rubidium iron tetrafluoride (P4/mbm, No. 127)
functional: r2SCAN+U
highest magnetic moment on any atom: 4.03 Bohr magnetons
spontaneous magnetization: 0.00 T
E(lowest non-FM order) − E(FM): -92 meV per magnetic atom

MoFe4Ba3O12 (R3, No. 146)
functional: r2SCAN+U
mean atomic volume: 12.5 Å3/atom